Calculated properties

Q: What does r2SCAN+rVV10 give for a wurtzite-type Al0.75Sc0.25N(0001) capacitor with Ta-terminated TaN(111) electrodes at zero bias (8-cation-layer film, minority cations ordered in zigzag chains, NaCl-type TaN electrodes strained to the film's lattice, monodomain, sharp interfaces) (remark: not checked against measurements; an electrode reconstructed)?
A: The polarization along the film normal for the mid-film geometry at zero electric field, with respect to the layered hexagonal structure is 117.6 μC cm⁻², the electric displacement field at the center of the film is 118.3 μC cm⁻² and the out-of-plane lattice strain in the center of the film relative to bulk under the same in-plane strain is 0.0 %.

Task: estimate the r2SCAN+rVV10 result for an m-phase (P21/c) Hf0.5Zr0.5O2(001) capacitor with Mo(110) top and bottom electrodes shorted together (8 cation planes thick, ordered alloy, clamped to the polar phase's lattice, twofold axis a along the polar phase's long axis, bcc Mo strained to fit the film, abrupt single-domain model) (remark: not checked against measurements).
Answer: Pz(mid-film structure) − Pz(cubic fluorite) at zero field 0.5 μC cm⁻², electric displacement field at the center of the film 0.6 μC cm⁻² and out-of-plane lattice strain in the center of the film relative to bulk under the same in-plane strain 0.3 %

Q: What does r2SCAN+rVV10 give for a shorted capacitor of polar (Pca21) ZrO2 (111) between Ru(0001) electrodes (4 cation planes thick, hcp Ru strained to fit the film, abrupt single-domain model, polarization counted from cubic fluorite) (remark: not checked against measurements; rough, as the film has no bulk-like middle)?
A: The Pz(mid-film structure) − Pz(cubic fluorite) at zero field is 37.6 μC cm⁻² and the out-of-plane lattice strain in the center of the film relative to bulk under the same in-plane strain is 0.1 %.

Task: estimate the r2SCAN+rVV10 result for a shorted capacitor of wurtzite Ga0.67Sc0.33N (0001) between N-ended MoN(0001) electrodes (8 cation planes thick, ordered alloy with zigzag chains of the rarer cation, NiAs-type MoN strained to fit the film, abrupt single-domain model) (remark: not checked against measurements; an electrode reconstructed).
Answer: polarization along the film normal for the mid-film geometry at zero electric field, with respect to the layered hexagonal structure 113.5 μC cm⁻², electric displacement field at the center of the film 112.8 μC cm⁻² and out-of-plane lattice strain in the center of the film relative to bulk under the same in-plane strain 0.0 %

Q: What does r2SCAN+rVV10 give for a wurtzite-type AlN(0001) capacitor with Co-terminated CoSi2(001) electrodes at zero bias (8 cation monolayers, fluorite-structured CoSi2 epitaxially strained to the film, atomically sharp interfaces, single domain) (remark: not checked against measurements; an electrode reconstructed)?
A: The polarization along the film normal for the mid-film geometry at zero electric field, with respect to the layered hexagonal structure is 131.4 μC cm⁻², the electric displacement field at the center of the film is 128.0 μC cm⁻² and the out-of-plane lattice strain in the center of the film relative to bulk under the same in-plane strain is -0.3 %.

Task: estimate the r2SCAN+rVV10 result for a short-circuited Re(0001)/HfO2(001)/Re(0001) capacitor with a polar Pca2_1 film (film thickness: 8 cation planes, electrodes: hcp Re strained to the film, interfaces: abrupt, single domain, P reference: cubic fluorite) (remark: not checked against measurements; the electrode is strained by up to 5.3%).
Answer: Pz(mid-film structure) − Pz(cubic fluorite) at zero field 65.1 μC cm⁻², electric displacement field at the center of the film 67.8 μC cm⁻² and out-of-plane lattice strain in the center of the film relative to bulk under the same in-plane strain -0.5 %

Task: estimate the r2SCAN+rVV10 result for a shorted capacitor of polar (Pca21) Hf0.5Zr0.5O2 (001) between Ti-ended TiN(111) electrodes (10 cation planes thick, ordered alloy, rock-salt TiN strained to fit the film, abrupt single-domain model, polarization counted from cubic fluorite) (remark: not checked against measurements; the film became distorted at an interface).
Answer: Pz(mid-film structure) − Pz(cubic fluorite) at zero field 51.1 μC cm⁻², electric displacement field at the center of the film 50.4 μC cm⁻², out-of-plane lattice strain in the center of the film relative to bulk under the same in-plane strain 0.1 % and bulk ⟨Δz⟩ (mean out-of-plane polar cation–anion offset) 0.29 Å

Task: estimate the r2SCAN+rVV10 result for a wurtzite-type AlN(0001) capacitor with Ta-terminated TaC(111) electrodes at zero bias (single-domain slab with 8 cation planes, TaC in the NaCl structure strained to fit it, atomically abrupt interfaces) (remark: not checked against measurements).
Answer: polarization along the film normal for the mid-film geometry at zero electric field, with respect to the layered hexagonal structure 132.7 μC cm⁻², electric displacement field at the center of the film 130.6 μC cm⁻², out-of-plane lattice strain in the center of the film relative to bulk under the same in-plane strain -0.3 % and bulk ⟨Δz⟩ (mean out-of-plane polar cation–anion offset) 0.59 Å